Computed values

Task: estimate the r²SCAN result for a near-interface O vacancy complexed with 2 H atoms at o-Hf0.5Zr0.5O2(100)/a-SiO2 (z = 1.9 Å into amorphous SiO2, with z = 0 at interface 1) (remark: one site in one model; the passivant doesn't stay bonded at the defect; not checked against measurements).
Answer: binding energy (positive if bound) relative to 2 free H atoms (charge 0 before and after) 4.52 eV and binding energy (positive if bound) relative to 2 free H atoms (Fermi level at mid-gap of orthorhombic Hf0.5Zr0.5O2) 5.68 eV

Task: estimate the HSE06 result for an N vacancy with added 2 H near the interface of Al2O3 on GaN(0001) (1.5 Å into the GaN from interface 1, the Ga face, (0001), of GaN against Al2O3) (remark: one site in one model; an unsure charge correction; not checked against measurements).
Answer: binding energy (positive if bound) relative to 2 free H atoms (charge -3 before and after) 4.77 eV

Task: estimate the HISS result for a V_O–2H complex near the Si4O5N2/Si(001) interface (z = 0.6 Å into amorphous Si4O5N2, with z = 0 at interface 1) (remark: one site in one model; not checked against measurements).
Answer: binding energy (positive if bound) relative to 2 free H atoms (charge +2 before and after) 4.82 eV, binding energy (positive if bound) relative to 2 free H atoms (charge +1 before and after) 5.01 eV, binding energy (positive if bound) relative to 2 free H atoms (charge 0 before and after) 6.64 eV, binding energy (positive if bound) relative to 2 free H atoms (Fermi level at the VBM of Si) 6.64 eV, binding energy (positive if bound) relative to 2 free H atoms (Fermi level at mid-gap of Si) 6.64 eV and binding energy (positive if bound) relative to 2 free H atoms (Fermi level at the CBM of Si) 6.64 eV

Task: estimate the r²SCAN result for a Ga vacancy with added 2 H near the interface of pseudomorphic Al0.25Ga0.75N on GaN(0001) (4.2 Å into the Al0.25Ga0.75N from interface 1, the Ga face, (0001), of GaN against Al0.25Ga0.75N) (remark: one site in one model; a broken-symmetry spin state; not checked against measurements).
Answer: binding energy (positive if bound) relative to 2 free H atoms (charge +1 before and after) 9.38 eV

Task: estimate the HISS result for oxygen vacancy with 2 incorporated hydrogen atoms near the interface of amorphous Al2O3 on amorphous SiO2 (z = 1.2 Å into amorphous Al2O3, with z = 0 at interface 1) (remark: one site in one model; includes a wider rearrangement of the stack; an unsure charge correction; a lower structure may be missing; not checked against measurements).
Answer: binding energy (positive if bound) relative to 2 free H atoms (charge +2 before and after) 4.35 eV and binding energy (positive if bound) relative to 2 free H atoms (Fermi level at mid-gap of amorphous Al2O3) 4.35 eV

Task: estimate the HSE06 result for an O vacancy with added 2 H near the interface of amorphous Al2O3 on ZnO(11-20) (z = 0.5 Å into amorphous Al2O3, with z = 0 at interface 1) (remark: one site in one model; a lower structure may be missing; not checked against measurements).
Answer: binding energy (positive if bound) relative to 2 free H atoms (charge +2 before and after) 5.21 eV, binding energy (positive if bound) relative to 2 free H atoms (Fermi level at mid-gap of ZnO) 5.21 eV and binding energy (positive if bound) relative to 2 free H atoms (Fermi level at the CBM of ZnO) 5.21 eV

Q: What does r²SCAN give for a V_N–2H complex near the Al2O3/Al0.25Ga0.75N(0001) interface (depth 1.5 Å in the Al0.25Ga0.75N, Ga-polar (0001) face against Al2O3, interface 1) (remark: one site in one model; the defect moves or rebonds away from this site; includes a wider rearrangement of the stack; an unsure charge correction; its depth differs with its charge; not checked against measurements)?
A: The binding energy (positive if bound) relative to 2 free H atoms (charge +2 before and after) is 3.58 eV.